Simulation summary

Calculations on Ga2MoWO8F2 in P-4m2 with r²SCAN (remark: doubtful: the cell and its end members may not have kept one structure) yield an energy of mixing from GaMoO4F and GaWO4F in the P4/nmm structure of 0.045 meV/atom.